Calculated properties

Calculations on the Rh(EtCp)(chd)/purge/H2O/purge sequence for thermal Rh ALD on Rh(100) (doses: 10 Pa for 2 s then 100 Pa for 10 s, with 5 s purges, chd: 1,3-cyclohexadiene) with a mean-field microkinetic model on RPBE//rev-vdW-DF2 (worse than guessing on published processes) (remark: this model missed its lab check; the model has no sink for the precursor's carbon, so any that stays limits growth; saturation is unsure, as dense layers rebuild the surface; no growth of Rh; that may be false, as this functional puts deposition too far uphill) yield a net areal density of Rh atoms added per cycle at 100 °C of 0.00 atoms/nm², a net areal density of Rh atoms added per cycle at 200 °C of 0.00 atoms/nm², a net areal density of Rh atoms added per cycle at 300 °C of 0.00 atoms/nm² and a net areal density of Rh atoms added per cycle at 400 °C of 0.00 atoms/nm².